Task: estimate the MACE-MPA-0 (machine-learned potential) result for As1 Ca3 Ga1 O3 (space group P6_3/mmc) (remark: without LO-TO splitting).
Answer: highest phonon wavenumber at q = 0 (without LO–TO splitting) 774 1/cm